Crystal, Symmetry, Theory, Volume [A^3/atom]
ZnCoSeS, I212121, DFT-r2SCAN, 20.4
FeO7SbSr3, I4mm, r2SCAN+U, 13.7
CoNi, P-6m2, DFT-r2SCAN, 10.6
CGd2Se, P63/mmc, DFT-PBE, 21.2
Na9Sm6NbO16, P-42m, DFT-HSE06, 14.0
Cr2NbO8Ta, Imm2, DFT-PBEsol, 10.7
Lu2PbSe4, Cmc21, HSE06+D3, 25.7
CoK3O2, P42/mnm, DFT-PBE, 22.4